Task: estimate the HSE12s result for CuAgHgGeS₃Te [P1, triclinic].
Answer: calculated band gap 0.97 eV

Q: What does PET-OMat-S (machine-learned potential) give for CaY2Ru [P4/mmm]?
A: The G_H is 21.64 GPa, the Young's modulus (Voigt–Reuss–Hill average) is 55.39 GPa, the elastic stiffness c11 is 112.8 GPa, the elastic stiffness c12 is 15.11 GPa, the elastic stiffness c13 is 24.10 GPa and the elastic stiffness c33 is 48.79 GPa.